{"formula": "BeHg₅Te₆ (010) surface", "sg": "Cm, #8", "case": "6.7 Å film", "xc": "hybrid DFT (HSE06)", "electron affinity [eV]": 3.73}
{"formula": "In₂S₂Se", "sg": "R-3m, #166", "case": "two-dimensional structure, 1 layer", "xc": "DFT (PBEsol)", "electron affinity [eV]": 5.81}
{"formula": "In2GaTeSe2", "sg": "Cm", "case": "sheet, 2 layers", "xc": "r2SCAN+D3(BJ)", "remark": "doubtful", "electron affinity [eV]": 3.94}
{"formula": "AuCuSeS₃ (001) surface", "sg": "P2₁/m, #11", "case": "15.3 Å film", "xc": "hybrid DFT (HSE06)", "electron affinity [eV]": 4.35}
{"formula": "Pb₂HgS₃ (100) surface", "sg": "C2/m, #12", "case": "6.0 Å film", "xc": "DFT (r2SCAN)", "electron affinity [eV]": 4.19}
{"formula": "Rb₂CdSbH (010) surface", "sg": "P2₁/m, #11", "case": "4.7 Å film", "xc": "HISS+SOC", "electron affinity [eV]": 1.20}
{"formula": "CaZrV₂O₈ (100) surface", "sg": "I-4m2, #119", "case": "3.5 Å film", "xc": "HISS+SOC", "electron affinity [eV]": 3.70}
{"formula": "Pb₂CdS₂Se (010) surface", "sg": "P1, #1", "case": "8.4 Å film", "xc": "optB88-vdW", "electron affinity [eV]": 3.79}
{"formula": "η-UO₃ (100) surface", "case": "7.8 Å film", "xc": "hybrid DFT (HSE06)", "electron affinity [eV]": 4.38}
{"formula": "FrPbSb", "sg": "C2/m", "case": "(110) surface, 8.6 Å film", "xc": "SG4", "electron affinity [eV]": 2.93}
{"formula": "Ag₂AlBO₄ (100) surface", "sg": "I-4, #82", "case": "7.2 Å film", "xc": "HSE12s", "electron affinity [eV]": 3.86}
{"formula": "Tl₂MnCl₂Br₄ (101) surface", "sg": "I4/mmm, #139", "case": "22.8 Å film", "xc": "DFT (PBEsol)", "electron affinity [eV]": 5.73}
{"formula": "InAl₄Sb₅ (100) surface", "sg": "I-4, #82", "case": "19.7 Å film", "xc": "hybrid DFT (HSE06)", "electron affinity [eV]": 4.11}
{"formula": "orthorhombic inverse perovskite Sr₃SiO (100) surface", "case": "14.1 Å film", "xc": "BEEF-vdW", "electron affinity [eV]": 2.14}
{"formula": "UPb2TeO8", "sg": "P21/c", "case": "(001) surface, 11.9 Å film", "xc": "HISS", "electron affinity [eV]": 2.61}
{"formula": "Bi₄SeTe₅ (010) surface", "sg": "C2/m, #12", "case": "8.7 Å film", "xc": "mBEEF", "electron affinity [eV]": 4.93}